DFT results

We ran optB88-vdW//rev-vdW-DF2 on CH3OH* decomposition to CH3O* and H* on the (110) face of molybdenum carrying 2.3 acetylacetonate groups per square nanometer (1.75 nm² cell, acac: acetylacetonate) (remark: the same calculation in rev-vdW-DF2 missed its lab check on clean surfaces' barriers; the layer has a lower arrangement that the search missed; the barrier may be too high, as the path starts above the reactants' lowest state; the clean surface's cell may differ in width) and found that its transition-state energy relative to that on the clean surface, both referenced to the gas phase is 0.40 eV. When RhH(PF3)4* → RhH(PF3)3* + PF3* on CO/Rh(111) (CO precoverage = 5.7 nm⁻²) (surface cell area 1.57 nm²) is calculated with RPBE//rev-vdW-DF2 (remark: it binds differently on the clean surface; the clean surface's value is doubtful), the transition-state energy relative to that on the clean surface, both referenced to the gas phase is 0.84 eV. We ran RPBE//rev-vdW-DF2 on the reaction Cu(hfac)(vtms)* → Cu(hfac)* + vtms* on Al-terminated θ-CuAl2(001) precovered with 21.9 Cu per nm² (1.83 nm² cell, hfac: hexafluoroacetylacetonate, vtms: vinyltrimethylsilane, SiC5H12) (remark: the surface itself rearranges; counts from the reactant's rearranged layer; the layer is metastable; it binds differently on the clean surface; the clean surface's value is doubtful) and found that its transition-state energy relative to that on the clean surface, both referenced to the gas phase is 1.00 eV. When the elementary step CH3CH2OH* → CH3CHOH* + H* on CO-covered Ru(0001) with 9.8 preadsorbed CO per nm² (surface cell area 1.02 nm²) is calculated with RPBE//rev-vdW-DF2 (remark: the barrier may be too high, as the path starts above the reactants' lowest state; it binds differently on the clean surface), the transition-state energy relative to that on the clean surface, both referenced to the gas phase is 1.16 eV. When the reaction Ni(CH2CHCH2)(Cp)* → Ni(CH2CHCH)(Cp)* + H* on Al/Ni-terminated NiAl(110) precovered with 12.8 Al per nm² (surface cell area 0.94 nm²) is calculated with r2SCAN+rVV10//rev-vdW-DF2 (remark: the same calculation in rev-vdW-DF2 missed its lab check on clean surfaces' barriers; the surface itself rearranges; the clean surface was searched harder than the layer; it binds differently on the clean surface), the transition-state energy relative to that on the clean surface, both referenced to the gas phase is -1.23 eV. We ran RPBE//rev-vdW-DF2 on W(CH3)6* dissociation into W(CH2)(CH3)5* and H* on the Si-terminated (112) surface of tetragonal WSi2 with 18.5 preadsorbed W atoms per nm² (surface cell area 1.24 nm²) (remark: the layer is metastable; only an estimate, as no saddle converged; the clean surface's value is doubtful; further bonds break past the saddle; it binds differently on the clean surface) and found that its transition-state energy relative to that on the clean surface, both referenced to the gas phase is -3.87 eV. When the surface reaction Ni(CH2CHCH2)2* → Ni(CH2CHCH2)(CH2CCH2)* + H* on nickel-terminated δ-Ni2Si(100) (axes b < a < c) precovered with 4.8 iodine atoms/nm² (surface cell area 1.05 nm²) is calculated with optB88-vdW//rev-vdW-DF2 (remark: the same calculation in rev-vdW-DF2 missed its lab check on clean surfaces' barriers; the barrier may be too high, as the path starts above the reactants' lowest state; the layer rearranges into a higher form than its reference, and a lower one may exist; it binds differently on the clean surface), the transition-state energy relative to that on the clean surface, both referenced to the gas phase is 2.44 eV. We ran optB88-vdW//rev-vdW-DF2 on the reaction chd* → cyclo[CH2CHCHCHCHCH]* + H* on Ir(111) precovered with 1.9 (MeCp) per nm² (1.61 nm² cell, chd: 1,3-cyclohexadiene) (remark: the same calculation in rev-vdW-DF2 missed its lab check on clean surfaces' barriers; the clean surface's cell may differ in width) and found that its transition-state energy relative to that on the clean surface, both referenced to the gas phase is 0.48 eV. We ran r2SCAN+rVV10//rev-vdW-DF2 on the formation of IrF5* and F* from IrF6* on the Al/Ir-terminated IrAl(110) slab with H preadsorbed at an areal density of 7.8 nm⁻² (surface cell area 1.02 nm²) (remark: the same calculation in rev-vdW-DF2 missed its lab check on clean surfaces' barriers; the layer rearranges into a higher form than its reference, and a lower one may exist; the clean surface's value is doubtful) and found that its transition-state energy relative to that on the clean surface, both referenced to the gas phase is -0.01 eV. When the reaction Al(CH3)2Cl* → Al(CH3)2* + Cl* on Al-terminated Al3Ti(110) precovered with 3.6 CH3CH(CH3)O per nm² (surface cell area 1.4 nm²) is calculated with optB88-vdW//rev-vdW-DF2 (remark: the same calculation in rev-vdW-DF2 missed its lab check on clean surfaces' barriers; the saddle has no imaginary mode on a rigid slab; the layer rearranges into a higher form than its reference, and a lower one may exist; it binds differently on the clean surface; the clean surface's value is doubtful), the transition-state energy relative to that on the clean surface, both referenced to the gas phase is 0.43 eV. We ran RPBE//rev-vdW-DF2 on the reaction SiH2Cl2* → SiHCl2* + H* on Si-terminated MnP-type RhSi(011) (axes b < a < c) precovered with 8.8 Cl per nm² (1.58 nm² cell) (remark: it binds differently on the clean surface) and found that its transition-state energy relative to that on the clean surface, both referenced to the gas phase is 1.93 eV. We ran RPBE//rev-vdW-DF2 on the reaction Ni(CH2CHCH2)2* → Ni(CH2CHCH2)* + CH2CHCH2* on Ni/Si-terminated NiSi(111) precovered with 1.7 CH2CHCH2 per nm² (1.16 nm² cell) (remark: the layer rearranges into a higher form than its reference, and a lower one may exist; it binds differently on the clean surface) and found that its transition-state energy relative to that on the clean surface, both referenced to the gas phase is 0.69 eV.